Crystal	Symmetry	System	Theory	Remark	Result
MgLa2	Cmcm	(001) surface, 14.3 Å film	r2SCAN	doubtful: the cells may differ in a second way, such as a distortion that only some of them made, so their differences needn't come from the stated change	extent of the slab's atomic coordinates along the surface normal 11.87 Å
Mg4CuO5	I4/mmm	Bi substituting for Cu, 1 in 5	PBEsol+DMFT	-	maximum PM-phase persistent d-shell moment 0.557 Bohr magnetons; largest instantaneous d-shell magnetic moment 0.799 Bohr magnetons
Y2PdCuAl4	Amm2	Au substituting for Cu, 1 in 4	TM	doubtful: it includes the strain energy of another functional's geometry	substitution energy E_sub -0.81 eV
Ag4Al3	Cm	-	r2SCAN	-	density of electronic states g(E) within roughly 0.4 eV on either side of the Fermi level 0.271 states/eV per atom
ZrBaO3	I4/mcm	Co_Zr center, 1 in 6	PBEsol	doubtful	substitution energy E_sub 8.67 eV
Pd2B	Pnnm	-	HISS	-	density of electronic states g(E) within roughly 0.4 eV on either side of the Fermi level 0.195 states/eV per atom
CuNb4Si	P4/mcc	Ag_Cu center, 1 in 8	r2SCAN+rVV10	-	substitution energy E_sub 1.32 eV
CdZnSr4Ge4O2S12	P-4	-	r2SCAN	-	bulk modulus B 47 GPa
CdK2O2(010) surface	Pbcn	12.3 Å film	LDA	-	surface energy 0.77 J m⁻²
RbKAuSb	P21/m	Ca substituting for Rb, 1 in 8	AM05	-	calculated largest energy gap near the Fermi level 0.533 eV; calculated ε(lowest unoccupied) − ε(highest occupied) 0.000 eV
AlCsTe2(001) surface	C2/c	11.9 Å film	PBEsol	-	calculated minimum direct band gap 2.234 eV
Al4V2Y(101) surface	I4/mmm	4.1 Å film	r2SCAN	-	density of electronic states g(E) within roughly 0.2 eV on either side of the Fermi level 1.119 states/eV per atom